Calculated properties

At the DFT (PBEsol) level, Mn on Zn's site in ZnInGaO4 in R3m (ordered model, charge +1, 4 unpaired electrons) (remark: its small supercell probably lowers the symmetry) shows a smallest eigenvalue of the on-site force-constant matrix of Mn of 12.3 eV/Å², an on-site force constant of Mn along the intermediate principal axis of 12.5 eV/Å² and an on-site IFC of Mn (stiffest axis) of 21.6 eV/Å².